* BaZnInSn (R3m): PBEsol ρ$_{0λ}$ averaged over transport directions 22.12 10⁻¹⁶ Ω m², resistivity–mean free path product in the basal plane 20.98 10⁻¹⁶ Ω m², c-axis resistivity scaling figure of merit (ρ$_{0λ}$) 24.83 10⁻¹⁶ Ω m², Poisson's ratio (Voigt–Reuss–Hill average) 0.318, longitudinal sound velocity v$_l$ (polycrystalline) 3.098 km/s, v$_t$ (polycrystal) 1.600 km/s
* SnAu2Sb (Pm): SevenNet-0 (machine-learned potential) (remark: without LO-TO splitting) highest Γ-point phonon frequency 104 cm-1
* ilmenite zinc metastannate: SevenNet-0 (machine-learned potential) volume per atom 11.9 Å^3/atom
* Ge$_2$Sn$_2$S$_3$Se (R3m), strained +3.38% in shear between [1-100] and [0001]: PBE0 (remark: doubtful: it relaxed to a cell whose proportions differ from the given one's by over 8%) strain energy E$_s$ 1.903 meV per atom, shear component of the stress tensor 0.857 GPa
* Cd2Ge2BiAs3 (C2): r2SCAN+rVV10 volume per atom 27.0 Å^3/atom
* ScTiAg$_4$ (P4/mmm): AM05 magnetic moment 0.07 μB per atom
* NbNi$_5$ (F-43m), under 6 GPa pressure: r2SCAN+rVV10 volume per atom 11.3 Å^3/atom
* PtRh3 (Pm-3m): r2SCAN+SOC volume per atom 14.2 Å^3/atom
* Zr3SeS5 (R3), +0.5% biaxial strain in the (0001) plane: rVV10 volume per atom 23.8 Å^3/atom
* Sn2Se3Te (P3m1): rev-vdW-DF2 calculated band-gap energy 0.00 eV
* Ru4PtAl5 (P4/mmm): MACE-MPA-0 (machine-learned potential) bulk modulus B 201 GPa
* In$_2$Ga$_3$Sb$_5$ (Imm2): PBEsol Debye characteristic temperature from elastic data 226.0 K
* Na$_2$TiCrSe$_4$ (P2/m): MACE-MPA-0 (machine-learned potential) (remark: without LO-TO splitting) highest Γ-point phonon frequency 236 cm-1
* ScInSb$_2$Se$_2$Te$_4$ (Pm): r2SCAN+D3(BJ) volume per atom 29.7 Å^3/atom
* In$_5$Cl$_2$Br$_3$ (C2/m): BEEF-vdW volume per atom 38.0 Å^3/atom
* CaAg$_5$ (F-43m): PBEsol+D3(BJ) (remark: doubtful: it includes the strain energy of another functional's geometry) formation enthalpy -0.11 eV/atom